Simulation summary

formula & symmetry & theory & result \\
\hline
Cs2RbInI4 & P2/m & r²SCAN & lattice constant a 9.157 Å; lattice constant b 5.291 Å; lattice constant c 9.187 Å; density 3.851 g/cm³; mean distance to the nearest neighbour 3.671 Å; β of the conventional cell 109.4 ° \\
tetragonal Cu₂Mg₃Rh & P4/mmm & GGA-PBEsol & formation energy -0.19 eV per atom \\